Calculated properties

PBEsol predicts that TlTi₂ (space group I4/mmm, #139) has a mean density of states in a window of roughly ±0.2 eV centred on EF of 0.841 states/eV per atom and an average band velocity magnitude at EF of 2.824 10⁵ m/s.